Computed values

Crystal, Symmetry, Case, Functional, Remark, E_f [eV]
cubic BMgO3Rb, "P213, cubic", "neutral lithium at an interstitial site (Li_i), 24-atom cell, from the pure elements", DFT-LDA, doubtful: it includes the strain energy of another functional's geometry, 1.46
rhombohedral Cl6In2KLa, "R3, rhombohedral", "neutral vacancy on the chlorine sublattice (VCl) (site 1 of 2), 30-atom cell, from the pure elements", HSE, -, 4.04
tetragonal Ge3O2Sc4Y2, "I4/mmm, tetragonal", "neutral vacancy on the germanium sublattice (VGe) (8-fold site), 33-atom cell, from the pure elements", HSE, doubtful: it includes the strain energy of another functional's geometry, 4.09
GaAl4P4As, Cm, "neutral Al-on-P antisite (site 2 of 4), 30-atom cell, from the pure elements", DFT-LDA, doubtful, 4.41
orthorhombic OTi4, "Pmmm, orthorhombic", "neutral vacancy on the titanium sublattice (VTi) (site 2 of 6), 30-atom cell, Ti-rich", GGA-PBEsol, -, 3.69
tetragonal AuCu2La2, "P4/mbm, tetragonal", "neutral copper self-interstitial (Cu_i), 30-atom cell, from the pure elements", r²SCAN+SOC, doubtful: it includes the strain energy of another functional's geometry, 0.55
Cd2HgSe3, Cm, "neutral Se interstitial, 30-atom cell, from the pure elements", r²SCAN+SOC, doubtful: it includes the strain energy of another functional's geometry, 1.40
tetragonal Ga3La2Rh4Zn, "P-4m2, tetragonal", "neutral vacancy on the gallium sublattice (VGa) (4-fold site), 30-atom cell, from the pure elements", r²SCAN+rVV10+SOC, doubtful: it includes the strain energy of another functional's geometry, 2.48
trigonal AlCu2Ni3, "P-3, trigonal", "neutral hydrogen at an interstitial site (H_i), 36-atom cell, from the pure elements", r²SCAN+rVV10, -, -0.48
InGa5Al2N8, P-42m, "neutral In interstitial, 32-atom cell, from the pure elements", GGA-PBEsol, -, 9.44
Zn6S4SeTe, Cm, "neutral Se interstitial, 36-atom cell, from the pure elements", HSE, doubtful: it includes the strain energy of another functional's geometry, 2.50
orthorhombic Al7GaN8, "Fmm2, orthorhombic", "neutral vacancy on the nitrogen sublattice (VN) (site 2 of 5), 64-atom cell, from the pure elements", GGA-PBEsol, doubtful: the cell isn't fully relaxed, 4.54